Simulation summary

Formula  Case  Functional  Remark  Result
β-Si3N4(0001) with 6.0 NH2 and 6.0 NH per nm²  etch step (*N)2(*NH)GeF + HF(g) + H2O(g) → (*N)2GeF2···*NH2 + H2O(g) (HF adding across the Ge-N back bond (to *NH), with H2O as the proton's relay; Ge in place of the reacting Si atom), 1.50 nm² cell  transition-state theory on HSE06-D3(BJ)//r2SCAN+rVV10 with a ωB97M-V cluster correction  r2SCAN+rVV10 missed its lab check on barriers; a proton is already shared or passed in the adsorbed state  decadic logarithm of the barrier-crossing rate constant in s⁻¹ from the adsorbed state at 25 °C -7.2; decadic logarithm of the barrier-crossing rate constant in s⁻¹ from the adsorbed state at 250 °C 1.0; decadic logarithm of the barrier-crossing rate constant in s⁻¹ from the adsorbed state at 600 °C 5.3
2×1-reconstructed Si(100) with each dimer atom terminated by one H  reaction Si-H* + NiCp2 → Si-Ni(C5H5)* + CpH (ligand exchange on a hydrogen-ended surface), 1.18 nm² surface cell  transition-state theory on HSE06-D3(BJ)//r2SCAN+rVV10  not checked against measurements; a spin crossing wasn't calculated; its electronic state is in doubt  log k (base 10, s⁻¹) referenced to the adsorbed state, T = 100 °C -3.7; log k (base 10, s⁻¹) referenced to the adsorbed state, T = 200 °C -0.3; log k (base 10, s⁻¹) referenced to the adsorbed state, T = 300 °C 1.9; log k (base 10, s⁻¹) referenced to the adsorbed state, T = 400 °C 3.5